At the HSE06 on r2SCAN geometries level, a Zn atom (bonded to 3 O; to 4 O without the defect; 1.80 Å from the defect) at an O vacancy (charge 0; the missing O was bonded to 4 Zn; nearest metals Zn at 1.6 Å, Zn at 1.8 Å, Zn at 1.9 Å, Zn at 2.6 Å and Ga at 3.5 Å) in non-crystalline In–Ga–Zn oxide with [In]:[Ga]:[Zn] = 1:3:6 (remark: such values missed their lab check; a learned potential made the glass) shows a ⁶⁷Zn NQCC (C_Q) of 17.6 MHz. At the LAK on r2SCAN geometries level, a Zn atom (bonded to 5 O; to 3 O without the defect; 2.26 Å from the defect) at an O vacancy with one H 4.6 Å away (charge +1; as H on metal; the missing O was bonded to 1 In and 3 Zn; the metals nearest to the vacant site are Zn at 1.9 Å, Zn at 2.3 Å, In at 2.6 Å, Zn at 2.9 Å and Ga at 3.2 Å) in amorphous InGaZnO4 (cooled at 270 K/ps) (remark: such values missed their lab check; a learned potential made the glass; includes a lasting rearrangement of the glass) shows a ⁶⁷Zn NQCC (C_Q) of 28.8 MHz. At the r²SCAN level, a Zn atom (bonded to 4 O at 1.94 to 2.03 Å) in non-crystalline In–Ga–Zn oxide with [In]:[Ga]:[Zn] = 1:3:2 (defect-free, melt-quenched sample 8) (remark: such values missed their lab check; a learned potential made the glass) shows a ⁶⁷Zn NQCC (C_Q) of -9.2 MHz and an asymmetry parameter of the nuclear quadrupole interaction of 0.77. According to HSE06 on r2SCAN geometries, a Zn atom (bonded to 4 O; 3.51 Å from the defect) at interstitial H (charge +1; as a hydroxyl; nearest metals Zn at 2.2 Å, Zn at 2.4 Å, Zn at 2.4 Å, Zn at 2.7 Å and In at 2.7 Å) in amorphous In-Zn mixed oxide with a molar In-to-Zn ratio of 1:5 (remark: such values missed their lab check; a learned potential made the glass; includes a lasting rearrangement of the glass) has a ⁶⁷Zn NQCC (C_Q) of 12.2 MHz.